Calculated properties

According to r²SCAN, an In atom (bonded to 6 O; to 5 O without the defect; 3.80 Å from the defect) at interstitial H (charge +1; as a hydroxyl; nearest metals Zn at 2.3 Å, Zn at 2.4 Å, In at 2.7 Å, Zn at 2.9 Å and In at 2.9 Å) in a-In-Zn-O (cation ratio In:Zn = 2:1) (remark: not checked against measurements; a learned potential made the glass; without the cell's charged background, about 0.2 eV higher per unit of positive charge; with the core hole its sign may differ) has an In 1s XPS binding energy shift (initial-state approximation) referenced to the mean of all In sites in the defect-free film of -0.36 eV and an initial-state In 1s core-level binding energy shift relative to the same atom in the defect-free structure of 0.00 eV.
At the harmonic transition-state theory on rev-vdW-DF2 level, the reaction NiCp2* → Ni(Cp)* + (Cp)* on Al-terminated Ni2Al3(10-11) (remark: this method missed its lab check on barriers; DFT didn't follow the whole path; the saddle is mainly another motion than the bond's breaking) shows a log₁₀ of the forward rate constant k_f (s⁻¹) at 200 °C of 2.4, a log₁₀ of the forward rate constant k_f (s⁻¹) at 300 °C of 4.3, a log₁₀ of the forward rate constant k_f (s⁻¹) at 400 °C of 5.6, a log10 k_b (s⁻¹ per site, unit coverages) at 300 °C of -23.2 and a log10 of the reactive sticking coefficient at 300 °C of 0.0.
At the r2SCAN+rVV10//rev-vdW-DF2 level, adsorbed SiHCl₃ on Si-terminated Mo₃Si(110) carrying 8.9 pre-adsorbed C per nm² (simulation cell of 1.35 nm² in the surface plane) (remark: the same calculation in rev-vdW-DF2 missed its lab check on clean surfaces; the surface itself rearranges; may include a further rebuilding of the surface; it binds differently on the clean surface) shows a shift in adsorption energy vs. the clean surface (positive if weaker) of 0.00 eV.
According to HSE, a silicon atom occupying a gallium lattice site paired with a silicon atom occupying a gallium lattice site (SiGa–SiGa) in gallium phosphide (GaP) (charge +1, spin 1/2, about C2v symmetry, nucleus: Ga with 4 P at 2.35 to 2.39 Å, 3.78 Å from the atom with the most spin, mean of 4 alike) has an integrated spin magnetization in the atom's Voronoi volume of 0.003 electrons, a p-projected spin magnetization within the atom's PAW sphere of -0.001 electrons and a d-orbital spin population in the atom's PAW sphere of 0.001 electrons.
According to HSE06 on r2SCAN geometries, an O atom (bonded to 4 In; 3.37 Å from the defect) at an O vacancy with one H 2.9 Å away (charge -1; as H on metal; the missing O was bonded to 3 In and 1 Zn; the metals nearest to the vacant site are In at 1.9 Å, In at 2.1 Å, Zn at 2.2 Å, In at 2.2 Å and In at 3.6 Å) in amorphous InGaZnO_x (In/Ga/Zn molar ratio 4/1/1) (remark: such values missed their lab check; a learned potential made the glass; it may ionize in a larger cell; metals trap two of the electrons, and in HSE06 such forms are almost never as stable as charge +1) has a ¹⁷O quadrupolar coupling constant C_Q of -3.26 MHz.
According to HISS, an oxygen vacancy paired with an yttrium atom occupying a hafnium lattice site (VO–YHf) in baddeleyite-type hafnia (O site surrounded by 3 Hf atoms averaging 2.08 Å away, m_tot(q = 0) = 1 μB, m_tot(q = -1) = 0 μB) (remark: such values missed their lab check) has an E_rel (q = 0, from the q = -1 geometry) of 1.02 eV, a S (q = 0, from the q = -1 geometry) of 29, an effective harmonic phonon energy of the q = 0 potential energy curve in the 0/-1 configuration coordinate diagram of 29 meV, an E_rel (q = -1, from the q = 0 geometry) of 0.97 eV, a S (q = -1, from the q = 0 geometry) of 28 and an effective harmonic phonon energy of the q = -1 potential energy curve in the 0/-1 configuration coordinate diagram of 28 meV.
According to spin-polarized r2SCAN+rVV10 on geometries relaxed without spin, the Ru/o-ZrO₂/Ru stack in short circuit ((111)-oriented Pca2_1 film, (0001)-oriented metal) (6 cation planes thick, hcp Ru strained to fit the film, abrupt single-domain model, polarization counted from cubic fluorite, polarized from bottom to top, with one O vacancy just above cation plane 4 from the bottom (by its place in the cubic fluorite), on a site that is threefold in the bulk, one per 46 Å², neutral cell) (remark: not checked against measurements; an energy is sensitive to spin) has an uncorrected vacancy formation energy referenced to O₂ at 0 K of 6.18 eV.
At the PBEsol on r2SCAN geometries level, a cadmium atom occupying a silicon lattice site (CdSi) in titanium disilicide (TiSi₂) (space group Cmcm) (most favorable crystallographically distinct site, rich conditions limited only by the pure elements or spontaneous vacancies, no other intermetallics or compounds included) (remark: not checked against measurements) shows a Cd impurity formation energy in the Ti-rich limit, referenced to bulk Cd of 0.36 eV and a Cd impurity formation energy in the Si-rich limit, referenced to bulk Cd of 1.37 eV.
According to HSE, a nitrogen vacancy paired with a boron atom occupying a silicon lattice site (VN–BSi) in β-silicon nitride (N site surrounded by 3 Si atoms averaging 1.73 Å away, m_tot(q = +1) = 1 μB, m_tot(q = 0) = 0 μB) (remark: one charge is never the lowest (negative U); such energies were too low in their lab check) has an E_em for electron capture at q = +1 (vertical, if radiative) of 3.31 eV and an E_abs for hole photoemission to the valence band from q = +1 (vertical) of 2.46 eV.
According to r2SCAN+rVV10, the band of the Zr-N stretch of N bonded to two C and Zr (mixed with the rock of CH3 bonded to N; one mode per cell) at the reacting site after the step Hf-O-H* + Zr(NMe2)4 → Hf-O-Zr(NMe2)3* + HNMe2 (earlier: HfCl4 binds at O-H and loses Cl as HCl, then H2O replaces the grafted group's Cl with OH, releasing HCl (three times)) on low-cristobalite SiO₂(101) (single-silanol coverage: 4.9 nm⁻²) (lateral cell size 1.6 nm²) (remark: such values missed their lab check in r2SCAN+rVV10; the product may have lower forms) has a harmonic vibrational wavenumber ν̃ of 524 1/cm and a ν̃_harm with H replaced by ²H of 467 1/cm.
According to r²SCAN, an O atom (bonded to 1 In, 1 Ga and 2 Zn; 3.94 Å from the defect) at interstitial H (charge -1; as H on metal; nearest metals Ga at 1.6 Å, Ga at 2.7 Å, Zn at 2.7 Å, Zn at 3.0 Å and Zn at 3.3 Å) in amorphous InGaZnO_x (In/Ga/Zn molar ratio 1/2/1) (remark: such values missed their lab check; a learned potential made the glass; usually not the lowest form at this charge) has a ¹⁷O quadrupolar coupling constant C_Q of -2.90 MHz and a quadrupolar asymmetry parameter η_Q of 0.89.
At the r²SCAN level, bulk InP (F-43m) in which As substitutes for 6.25% of the P (N_As = 1.2×10²¹ cm⁻³) (ordered array of neutral impurities with -43m local symmetry, at the pure host's r2SCAN+rVV10 lattice parameters) (remark: not checked against measurements) shows a ⟨d_NN⟩ around As of 2.609 Å, an As displacement from the substitutional site of 0.00 Å and a mean nearest-neighbour distance at the substitution site in the pristine host of 2.549 Å.